DFT results

DFT-HSE06 gives Ca$_6$AuAg intermetallic (#139) a computed E$_g$ of 0.00 eV.
DFT-HSE06 predicts that a (100) slab of SrLa$_2$Sn$_2$ intermetallic (#127) (slab thickness = 13.5 Å) has a computed E$_g$ of 0.00 eV.
DFT-HSE06 gives a (010) slab of barium scandium copper selenide (BaScCuSe$_3$) (#11) (slab thickness = 8.0 Å) a computed E$_g$ of 2.62 eV.
HISS+SOC predicts that a 2D slab of hafnium zirconium niobium sulfide (Hf$_2$ZrNbS$_8$) (#6) (1 layer thick) has a computed E$_g$ of 0.00 eV.
PBEsol+DMFT predicts that the (110) surface of ZrNbMn2 (Fm-3m) (4.4 Å film) has a computed E$_g$ of 0.00 eV.
TASK predicts that a (010) slab of Al$_2$In$_3$N$_2$P$_3$ (#44) (slab thickness = 7.7 Å) has a computed E$_g$ of 1.27 eV.
DFT-HSE06 predicts that Hg$_2$MgCdS$_3$Se (#6) has a computed E$_g$ of 1.23 eV.
HISS predicts that a (100) slab of strontium magnesium antimonide (Sr$_2$MgSb$_2$) (#36) (slab thickness = 4.7 Å) has a computed E$_g$ of 1.11 eV.
DFT-HSE06 predicts that the (110) surface of Gd2AgZn (P4/mmm) (10.1 Å film) has a computed E$_g$ of 0.00 eV.
DFT (LDA) gives Al$_2$PSb (#26) a computed E$_g$ of 0.78 eV.
In the lab, ZnIn2S4 (phase not stated) shows a band gap of 2.6 eV (single crystal, photoelectric measurements). B1WC predicts that ZnIn$_2$S$_4$ (zinc indium sulfide) (#111) has a computed E$_g$ of 2.50 eV.
DFT-HSE06 predicts that Ga2Al10As7PSb4 (Cm) has a computed E$_g$ of 0.30 eV.